Simulation summary

Crystal	Symmetry	System	Functional	Ionization potential [eV]
ScInN2	P4/mmm	(110) surface, 6.8 Å film	r2SCAN	3.8